Computed values

Crystal & Space group & Case & Method & Remark & Result \\
\hline
tetragonal PbTiO3 & P4mm & Mn on Pb's site & HSE06 & less sure for a partly filled d or f shell; the host's gap is unsure; this method missed its lab check & transition level above valence band (+1/0) 1.59 eV; transition level below conduction band (+1/0) 1.53 eV; transition level above valence band (0/-1) 2.91 eV; transition level below conduction band (0/-1) 0.21 eV \\
Si2CN4 & Aea2 & In on C's site & r²SCAN with HSE06 band edges + a polaron self-interaction correction & the host's gap may be too narrow; this method missed its lab check & transition level above valence band (0/-1) 1.95 eV; transition level below conduction band (0/-1) 3.82 eV \\
4H-SiC & P6_3mc & C-site P paired with a native C interstitial (P_C–C_i), hexagonal C site, spin moment 0 μB in charge state +1 and 1 μB in charge state 0 & HISS & may be a broken-symmetry spin state; it has rearranged away from the named sites; this method missed its lab check & transition level above valence band (+1/0) 2.62 eV; transition level below conduction band (+1/0) 1.06 eV \\
added Rh atom in a-TiO2 & - & ground-state site in each structural model, averaged over models & r2SCAN & not checked against measurements; a learned potential made the glass & transition level above valence band (+3/+1) 2.04 eV \\
cubic ordered ZnSe$_{0.25}$S$_{0.75}$ & P$\bar{4}$3m, No. 215 & boron substitutional on zinc, alloy with ordered site occupancies & HSE06 + a hydrogenic model with r²SCAN's band mass & the host's gap may be too narrow; this method missed its lab check & transition level above valence band (+1/0) 3.00 eV; transition level below conduction band (+1/0) 0.03 eV \\
normal spinel MgAl2O4 & - & Mg-site Sc (Sc_Mg) & DD-RSH-CAM & less sure for a partly filled d or f shell; the host's gap may be too wide; this method missed its lab check & transition level above valence band (+1/0) 8.19 eV; transition level below conduction band (+1/0) 1.04 eV \\
N on O's site in amorphous Ga-Zn oxide (Ga:Zn = 1:1) & - & at an O site originally bonded to Ga at 1.85 Å, Ga at 1.89 Å, Zn at 2.12 Å, Zn at 2.25 Å & r2SCAN & a learned potential made the glass; not checked against measurements, and a related check on crystals missed; one site in one model & transition level above valence band (+1/-1) 0.33 eV \\
bixbyite Sc2O3 & - & Ag interstitial (Ag_i) & HSE06 & a lower state may be missing; the guest may have taken a host atom's site; less sure for a partly filled d or f shell; the host's gap may be too narrow; this method missed its lab check & transition level above valence band (+1/-1) 4.67 eV; transition level below conduction band (+1/-1) 1.04 eV \\